Q: What does r2SCAN with HSE06 band edges give for Ru replacing Ga in ordered Ga0.75Al0.25P (P-43m, No. 215) (alloy with ordered site occupancies, growth conditions best suited to forming the defect, μ_Ru − μ_Ru(elemental) = -0.7 eV, μ_Ga − μ_Ga(elemental) = -0.37 eV) (remark: not checked against measurements)?
A: The energy of formation for net charge +2 with the electron chemical potential at the VBM is 1.95 eV, the energy of formation for net charge +1 with the electron chemical potential at the VBM is 1.42 eV, the energy of formation for net charge 0 with the electron chemical potential at the VBM is 2.35 eV, the energy of formation for net charge -1 with the electron chemical potential at the VBM is 3.89 eV, the energy of formation for net charge -2 with the electron chemical potential at the VBM is 5.92 eV and the energy of formation for net charge -3 with the electron chemical potential at the VBM is 8.76 eV.